crystal; case; theory; remark; result
bare Rh(111) slab; "reaction MoO2Cl2 → MoO2Cl* + Cl* at a full inhibitor layer of (dimethylamino)trimethylsilane (bound by SiMe3(NMe2) → SiC5H14N* + ½ H2; 2.0 per nm²), 0.99 nm² cell"; r²SCAN+rVV10; r2SCAN+rVV10's magnetism here may be an artefact; "TS bond length of the reacting Mo–Cl pair 2.35 angstrom; TS bond length of the reacting Mo–Rh pair 3.38 angstrom; TS bond length of the reacting Cl–Rh pair 2.54 angstrom"
bare Mo(110); "reaction MoO2Cl2 → MoO2Cl* + Cl* at a full inhibitor layer of benzenethiol (bound by PhSH → C6H5S* + ½ H2; 2.0 per nm²), 1.54 nm² cell"; r²SCAN+rVV10; the inhibitors move aside, over an unknown barrier; "transition-state Mo-Cl distance of the reacting pairs, shorter of the two 2.47 angstrom; longer reacting Mo–Cl bond distance at the saddle point 2.82 angstrom; transition-state Mo–Mo distance between the reacting atoms 2.69 angstrom"
bare TiN(100); "reaction MoCl5 → MoCl4* + Cl* at a full inhibitor layer of benzaldehyde (bound by benzaldehyde → benzaldehyde*; 2.2 per nm²), less one molecule per cell,, 1.78 nm² cell"; r²SCAN+rVV10; "an unconfirmed saddle; other bonds change too; the inhibitors move aside, over an unknown barrier"; "TS bond length of the reacting Mo–Cl pair 3.42 angstrom; TS bond length of the reacting Cl–Ti pair 2.47 angstrom"
bare W(110) slab; "reaction MoCl5 → MoCl4* + Cl* at a full inhibitor layer of acetone (bound by acetone → C3H5O* + ½ H2; 4.7 per nm²), less one molecule per cell,, 1.48 nm² cell"; r²SCAN+rVV10; the inhibitors move aside, over an unknown barrier; "TS bond length of the reacting Mo–Cl pair 3.21 angstrom; TS bond length of the reacting Mo–W pair 3.49 angstrom; TS bond length of the reacting Cl–W pair 2.40 angstrom"
bare Ru(10-10) slab; "reaction MoCl5 → MoCl4* + Cl* at a full inhibitor layer of (dimethylamino)trimethylsilane (bound by SiMe3(NMe2) → SiC5H14N* + ½ H2; 2.2 per nm²), less one molecule per cell,, 0.92 nm² cell"; r²SCAN+rVV10; r2SCAN+rVV10's magnetism here may be an artefact; "TS bond length of the reacting Mo–Cl pair 2.79 angstrom; TS bond length of the reacting Mo–Ru pair 2.70 angstrom; TS bond length of the reacting Cl–Ru pair 2.39 angstrom"